DFT (r2SCAN) predicts that an O atom (bonded to 2 In and 2 Ga; 3.88 Å from the defect) at an O vacancy holding one H (charge +1; as H on metal; the missing O was bonded to 3 In and 1 Ga; nearest metals Ga at 1.9 Å, In at 2.1 Å, In at 2.3 Å, In at 2.7 Å and In at 3.6 Å) in amorphous In-Ga mixed oxide with a molar In-to-Ga ratio of 1:2 (remark: such values missed their lab check; a learned potential made the glass; the sign means little, as η is near 1) has a ¹⁷O quadrupolar coupling constant C_Q of 2.92 MHz and an EFG asymmetry parameter η of 0.96. HSE06 on r2SCAN geometries predicts that an O atom (bonded to 1 Ga and 3 Zn; 2.89 Å from the defect) at an O vacancy (charge 0; the missing O was bonded to 1 Ga and 3 Zn; nearest metals Zn at 1.7 Å, Zn at 1.8 Å, Zn at 1.9 Å, Ga at 3.0 Å and Zn at 3.2 Å) in amorphous Ga-Zn mixed oxide with a molar Ga-to-Zn ratio of 1:2 (remark: such values missed their lab check; a learned potential made the glass; includes a lasting rearrangement of the glass; the sign means little, as η is near 1) has a ¹⁷O quadrupolar coupling constant C_Q of 3.53 MHz. HSE06 on r2SCAN geometries predicts that an O atom (bonded to 3 Ga; 3.80 Å from the defect) at an O vacancy holding two H (charge +2; as one H on metal and a hydroxyl; the missing O was bonded to 2 Ga and 1 Zn; nearest metals Ga at 1.8 Å, Ga at 1.9 Å, Zn at 2.6 Å, Ga at 2.9 Å and Ga at 3.7 Å) in amorphous InGaZnO_x (In/Ga/Zn molar ratio 1/4/1) (remark: such values missed their lab check; a learned potential made the glass) has a ¹⁷O quadrupolar coupling constant C_Q of 6.00 MHz. LAK on r2SCAN geometries gives an O atom (bonded to 3 Ga; 3.28 Å from the defect) at interstitial H (charge -1; as a hydroxyl; nearest metals Ga at 2.3 Å, Ga at 2.5 Å, In at 2.6 Å, Ga at 2.6 Å and In at 2.9 Å) in amorphous In-Ga mixed oxide with a molar In-to-Ga ratio of 1:1 (remark: such values missed their lab check; a learned potential made the glass; metals trap two of the electrons, and in HSE06 such forms are almost never as stable as charge +1; includes a lasting rearrangement of the glass) a ¹⁷O quadrupolar coupling constant C_Q of 5.07 MHz.